DFT results

| formula | system | functional | remark | result |
|---|---|---|---|---|
| gaseous AlMeI2 | name: diiodo(methyl)aluminium | ωB97M-V//ωB97X-D3(BJ) | - | Al 3p share of the extra electron's orbital in the relaxed anion 35 %; Al 3s share of the extra electron's orbital in the relaxed anion 28 %; I 5p share of the extra electron's orbital in the relaxed anion 19 %; C 2p share of the extra electron's orbital in the relaxed anion 5 %; share of the extra electron's orbital in the relaxed anion that lies outside the free atoms' occupied shells 9 %; root-mean-square radius of the extra electron's orbital in the relaxed anion 2.3 Å |
| gaseous Al(CF3) | name: (trifluoromethyl)aluminium | ωB97M-V//ωB97X-D3(BJ) | - | Al 3p share of the extra electron's orbital in the relaxed anion 95 %; root-mean-square radius of the extra electron's orbital in the relaxed anion 2.6 Å |
| gaseous Al(iPr)Cl2 | name: dichloro(isopropyl)aluminium | ωB97M-V//ωB97X-D3(BJ) | - | Al 3p share of the extra electron's orbital in the relaxed anion 42 %; Al 3s share of the extra electron's orbital in the relaxed anion 26 %; Cl 3p share of the extra electron's orbital in the relaxed anion 12 %; C 2p share of the extra electron's orbital in the relaxed anion 7 %; share of the extra electron's orbital in the relaxed anion that lies outside the free atoms' occupied shells 9 %; root-mean-square radius of the extra electron's orbital in the relaxed anion 2.1 Å |
| gaseous AlH2(nBu) | name: butyldihydridoaluminium | ωB97M-V//ωB97X-D3(BJ) | - | Al 3p share of the extra electron's orbital in the relaxed anion 74 %; Al 3s share of the extra electron's orbital in the relaxed anion 11 %; H 1s share of the extra electron's orbital in the relaxed anion 6 %; share of the extra electron's orbital in the relaxed anion that lies outside the free atoms' occupied shells 6 %; root-mean-square radius of the extra electron's orbital in the relaxed anion 2.3 Å |
| gaseous Al(SH)3 | name: tris(sulfanyl)aluminium | ωB97M-V//ωB97X-D3(BJ) | - | Al 3p share of the extra electron's orbital in the relaxed anion 34 %; Al 3s share of the extra electron's orbital in the relaxed anion 28 %; S 3p share of the extra electron's orbital in the relaxed anion 24 %; share of the extra electron's orbital in the relaxed anion that lies outside the free atoms' occupied shells 10 %; root-mean-square radius of the extra electron's orbital in the relaxed anion 2.2 Å |
| gaseous AlH(PH3) | name: hydrido(phosphine)aluminium | ωB97M-V//ωB97X-D3(BJ) | - | Al 3p share of the extra electron's orbital in the relaxed anion 75 %; H 1s share of the extra electron's orbital in the relaxed anion 12 %; P 3p share of the extra electron's orbital in the relaxed anion 9 %; share of the extra electron's orbital in the relaxed anion that lies outside the free atoms' occupied shells 5 %; root-mean-square radius of the extra electron's orbital in the relaxed anion 2.6 Å |
| gaseous AlH(iPr) | name: hydrido(isopropyl)aluminium | ωB97M-V//ωB97X-D3(BJ) | - | Al 3p share of the extra electron's orbital in the relaxed anion 51 %; Al 3s share of the extra electron's orbital in the relaxed anion 28 %; C 2p share of the extra electron's orbital in the relaxed anion 8 %; H 1s share of the extra electron's orbital in the relaxed anion 8 %; share of the extra electron's orbital in the relaxed anion that lies outside the free atoms' occupied shells 4 %; root-mean-square radius of the extra electron's orbital in the relaxed anion 2.2 Å |
| gaseous AlMe2(NHtBu) | name: (tert-butylamido)dimethylaluminium | ωB97M-V//ωB97X-D3(BJ) | the ion is at best metastable | Al 3p share of the extra electron's orbital in the relaxed anion 40 %; Al 3s share of the extra electron's orbital in the relaxed anion 15 %; H 1s share of the extra electron's orbital in the relaxed anion 7 %; N 2p share of the extra electron's orbital in the relaxed anion 5 %; C 2s share of the extra electron's orbital in the relaxed anion 5 %; C 2p share of the extra electron's orbital in the relaxed anion 4 % |
| gaseous AlHFCl | name: chlorofluorohydridoaluminium | ωB97M-V//ωB97X-D3(BJ) | - | Al 3p share of the extra electron's orbital in the relaxed anion 46 %; Al 3s share of the extra electron's orbital in the relaxed anion 27 %; H 1s share of the extra electron's orbital in the relaxed anion 7 %; Cl 3p share of the extra electron's orbital in the relaxed anion 7 %; share of the extra electron's orbital in the relaxed anion that lies outside the free atoms' occupied shells 9 %; root-mean-square radius of the extra electron's orbital in the relaxed anion 2.0 Å |
| gaseous Al(tBu)2 | name: bis(tert-butyl)aluminium | ωB97M-V//ωB97X-D3(BJ) | - | Al 3p share of the extra electron's orbital in the relaxed anion 46 %; Al 3s share of the extra electron's orbital in the relaxed anion 27 %; C 2p share of the extra electron's orbital in the relaxed anion 14 %; H 1s share of the extra electron's orbital in the relaxed anion 4 %; share of the extra electron's orbital in the relaxed anion that lies outside the free atoms' occupied shells 5 %; root-mean-square radius of the extra electron's orbital in the relaxed anion 2.2 Å |
| gaseous AlH(OMe)2 | name: hydridodimethoxoaluminium | ωB97M-V//ωB97X-D3(BJ) | the ion is at best metastable | Al 3p share of the extra electron's orbital in the relaxed anion 50 %; Al 3s share of the extra electron's orbital in the relaxed anion 21 %; O 2p share of the extra electron's orbital in the relaxed anion 9 %; H 1s share of the extra electron's orbital in the relaxed anion 6 %; share of the extra electron's orbital in the relaxed anion that lies outside the free atoms' occupied shells 12 %; root-mean-square radius of the extra electron's orbital in the relaxed anion 2.2 Å |
| gaseous AlH2(AsH3) | name: (arsine)dihydridoaluminium | ωB97M-V//ωB97X-D3(BJ) | - | Al 3p share of the extra electron's orbital in the relaxed anion 54 %; Al 3s share of the extra electron's orbital in the relaxed anion 26 %; H 1s share of the extra electron's orbital in the relaxed anion 14 %; root-mean-square radius of the extra electron's orbital in the relaxed anion 2.2 Å |
| gaseous AlMe(OH)2 | name: dihydroxo(methyl)aluminium | ωB97M-V//ωB97X-D3(BJ) | the ion is at best metastable | Al 3p share of the extra electron's orbital in the relaxed anion 34 %; Al 3s share of the extra electron's orbital in the relaxed anion 21 %; O 2p share of the extra electron's orbital in the relaxed anion 9 %; H 1s share of the extra electron's orbital in the relaxed anion 5 %; share of the extra electron's orbital in the relaxed anion that lies outside the free atoms' occupied shells 25 %; root-mean-square radius of the extra electron's orbital in the relaxed anion 2.7 Å |
| gaseous AlH2(SiH3) | name: dihydrido(silyl)aluminium | ωB97M-V//ωB97X-D3(BJ) | - | Al 3p share of the extra electron's orbital in the relaxed anion 73 %; Al 3s share of the extra electron's orbital in the relaxed anion 10 %; H 1s share of the extra electron's orbital in the relaxed anion 7 %; share of the extra electron's orbital in the relaxed anion that lies outside the free atoms' occupied shells 5 %; root-mean-square radius of the extra electron's orbital in the relaxed anion 2.2 Å |
| gaseous AlMe2F | name: fluorodimethylaluminium | ωB97M-V//ωB97X-D3(BJ) | the ion is at best metastable | Al 3p share of the extra electron's orbital in the relaxed anion 43 %; Al 3s share of the extra electron's orbital in the relaxed anion 20 %; H 1s share of the extra electron's orbital in the relaxed anion 6 %; C 2p share of the extra electron's orbital in the relaxed anion 5 %; C 2s share of the extra electron's orbital in the relaxed anion 4 %; share of the extra electron's orbital in the relaxed anion that lies outside the free atoms' occupied shells 19 % |
| gaseous AlH(OH)2 | name: hydridodihydroxoaluminium | ωB97M-V//ωB97X-D3(BJ) | the ion is at best metastable | Al 3p share of the extra electron's orbital in the relaxed anion 47 %; Al 3s share of the extra electron's orbital in the relaxed anion 20 %; O 2p share of the extra electron's orbital in the relaxed anion 10 %; H 1s share of the extra electron's orbital in the relaxed anion 5 %; share of the extra electron's orbital in the relaxed anion that lies outside the free atoms' occupied shells 17 %; root-mean-square radius of the extra electron's orbital in the relaxed anion 2.4 Å |
| gaseous AlCl(AsH3) | name: (arsine)chloroaluminium | ωB97M-V//ωB97X-D3(BJ) | - | Al 3p share of the extra electron's orbital in the relaxed anion 67 %; H 1s share of the extra electron's orbital in the relaxed anion 12 %; As 4p share of the extra electron's orbital in the relaxed anion 9 %; share of the extra electron's orbital in the relaxed anion that lies outside the free atoms' occupied shells 7 %; root-mean-square radius of the extra electron's orbital in the relaxed anion 2.6 Å |
| gaseous AlH2(OEt) | name: ethoxodihydridoaluminium | ωB97M-V//ωB97X-D3(BJ) | - | Al 3p share of the extra electron's orbital in the relaxed anion 67 %; Al 3s share of the extra electron's orbital in the relaxed anion 14 %; H 1s share of the extra electron's orbital in the relaxed anion 7 %; O 2p share of the extra electron's orbital in the relaxed anion 5 %; share of the extra electron's orbital in the relaxed anion that lies outside the free atoms' occupied shells 7 %; root-mean-square radius of the extra electron's orbital in the relaxed anion 2.3 Å |
| gaseous AlH(OiPr) | name: hydrido(isopropoxo)aluminium | ωB97M-V//ωB97X-D3(BJ) | - | Al 3p share of the extra electron's orbital in the relaxed anion 46 %; Al 3s share of the extra electron's orbital in the relaxed anion 34 %; H 1s share of the extra electron's orbital in the relaxed anion 14 %; root-mean-square radius of the extra electron's orbital in the relaxed anion 2.0 Å |
| gaseous AlMe(nBu) | name: butyl(methyl)aluminium | ωB97M-V//ωB97X-D3(BJ) | - | Al 3p share of the extra electron's orbital in the relaxed anion 38 %; Al 3s share of the extra electron's orbital in the relaxed anion 32 %; C 2p share of the extra electron's orbital in the relaxed anion 12 %; H 1s share of the extra electron's orbital in the relaxed anion 6 %; C 2s share of the extra electron's orbital in the relaxed anion 4 %; share of the extra electron's orbital in the relaxed anion that lies outside the free atoms' occupied shells 9 % |
| gaseous AlMe(AsH3) | name: (arsine)(methyl)aluminium | ωB97M-V//ωB97X-D3(BJ) | more diffuse functions might bind the anion more; the ion is at best metastable | Al 3p share of the extra electron's orbital in the relaxed anion 68 %; H 1s share of the extra electron's orbital in the relaxed anion 16 %; As 4p share of the extra electron's orbital in the relaxed anion 10 %; share of the extra electron's orbital in the relaxed anion that lies outside the free atoms' occupied shells 6 %; root-mean-square radius of the extra electron's orbital in the relaxed anion 2.7 Å |
| gaseous AlMe3 | name: trimethylaluminium (TMA) | ωB97M-V//ωB97X-D3(BJ) | the ion is at best metastable | Al 3p share of the extra electron's orbital in the relaxed anion 49 %; Al 3s share of the extra electron's orbital in the relaxed anion 14 %; H 1s share of the extra electron's orbital in the relaxed anion 9 %; C 2s share of the extra electron's orbital in the relaxed anion 4 %; share of the extra electron's orbital in the relaxed anion that lies outside the free atoms' occupied shells 20 %; root-mean-square radius of the extra electron's orbital in the relaxed anion 2.7 Å |